Computed values

compound & symmetry & case & method & remark & result & experiment \\
\hline
tetragonal Cr$_2$Ni$_9$Sn & P4/mmm & neutral Ni monovacancy (site 4 of 4), 48-atom host supercell & r²SCAN & - & average outward relaxation of the first-neighbor shell around the defect -0.017 angstrom; greatest distance moved by any host atom 0.124 angstrom & - \\
rhombohedral AgCl & R3m & neutral Cl monovacancy (site 2 of 3), 24-atom host supercell & HSE06 & - & calculated maximum gap around the Fermi energy 2.542 eV; calculated HOMO-LUMO gap 0.000 eV & undoped AgCl (phase not stated): band gap = 3.2 eV (50 K) \\
monoclinic Cu$_4$CoSi$_2$S$_7$ & C2 & - & HSE06 & not the ground state & net magnetization 0.21 μB/atom & - \\
TiPt2Cu & I4/mmm & (100) surface, 7.8 Å film & TASK & - & calculated band gap 0.00 eV & - \\